Au3AsSe3 (R3c, #161) / r2SCAN+rVV10 / static permittivity: 12.0
PtO(SO4) (C2/c, #15) / LDA / density: 6.29 g/cm³ / states at Fermi level: 0.51 per eV per atom
BaCa2Au4 (Immm, #71) / PBE / density: 8.73 g/cm³ / energy above competing phases: -1 meV/atom / cohesive energy: 3.34 eV/atom / states at Fermi level: 0.41 per eV per atom
Ca6La6O3(BO3)8 (P-62m), wavelength: 1064 / at 1064 nm, r2SCAN carried to HSE06's gap by Miller's rule / largest phase-matched effective d at 1064 nm: 1.77 pm/V / phase-matched d²/n³ at 1064 nm: 0.53 pm²/V² / powder's d at 1064 nm: 1.54 pm/V / largest d for like polarisations at 1064 nm: 2.24 pm/V
Li4TiB4 (P-3m1) / r2SCAN / volume: 12.7 Å³ per atom
KMn4As3 (P4/mmm, #123) / r2SCAN+rVV10 / density: 4.67 g/cm³ / energy above competing phases: -26 meV/atom / cohesive energy: 3.54 eV/atom
NbP (P-6m2, #187) / r2SCAN / volume: 16.0 Å³ per atom
RbGaO2 (I-42d, #122) / r2SCAN / volume: 16.2 Å³ per atom